Calculated properties

Formula; Symmetry; Case; Theory; Result
HfZrMo2N4; P-6m2; +2% biaxial strain in the (0001) plane; PET-OMat-S (machine-learned potential); mean atomic volume 11.3 Å^3/atom
Ge2SSe3; -; sheet, on the lattice of Sn2SSe3; PBE+SOC; calculated VBM–CBM gap 0.24 eV